Calculated properties

tetragonal WSi [P4/nmm], Ge<sub>Si</sub> defect, substituted fraction x = 1/16 / PBEsol / mean density of states in a window of roughly ±0.4 eV centred on E<sub>F</sub>: 0.277 states/eV per atom
Sb6S4Se2Te3, sheet / LDA (remark: doubtful) / E<sub>vac</sub> − E<sub>CBM</sub>: 4.60 eV
cubic MoAl<sub>12</sub> [Im-3] / rVV10 / mean density of states in a window of roughly ±0.4 eV centred on E<sub>F</sub>: 0.355 states/eV per atom
monoclinic TlHfS<sub>2</sub>Cl(100) surface [P2<sub>1</sub>/m], 16.0 Å thick / MS1 (remark: doubtful: it includes the strain energy of another functional's geometry) / γ<sub>surf</sub>: 0.13 J m⁻²
monoclinic TeSe<sub>3</sub>O<sub>8</sub> [C2] / r2SCAN (remark: doubtful) / hole conductivity effective mass (directional harmonic mean): 2.294 m₀
trigonal Ag<sub>2</sub>Cu<sub>2</sub>Al [P3m1], Au<sub>Cu</sub> defect (site 4 of 4), 25% Au substitution / r2SCAN / mean density of states in a window of roughly ±0.4 eV centred on E<sub>F</sub>: 0.275 states/eV per atom
tetragonal TiV<sub>3</sub> [P4/nmm] / r2SCAN / mean density of states in a window of roughly ±0.2 eV centred on E<sub>F</sub>: 1.648 states/eV per atom
Pd8CuIn2 [C2/m] / SevenNet-l3i5 (machine-learned potential) / mean atomic volume: 16.1 Å3/atom
zincblende ZnO, Fe<sub>Zn</sub> defect, substituted fraction x = 1/16 / r2SCAN / length of lattice vector a: 4.561 Å / volume change per atom: 0.521 %
orthorhombic Pd<sub>2</sub>Pt<sub>2</sub>SiGe [Imma] / LDA / mean density of states in a window of roughly ±0.4 eV centred on E<sub>F</sub>: 0.208 states/eV per atom
Pt4Zn3Ga [C2/m], Tl substituting for Ga, 1 in 4 / GAM (remark: doubtful: it includes the strain energy of another functional's geometry) / ΔE<sub>sub</sub>: 2.52 eV
monoclinic In<sub>2</sub>GaTe<sub>2</sub>Se [C2], S<sub>Se</sub> defect, substituted fraction x = 1/5 / r2SCAN / mean density of states in a window of roughly ±0.4 eV centred on E<sub>F</sub>: 0.376 states/eV per atom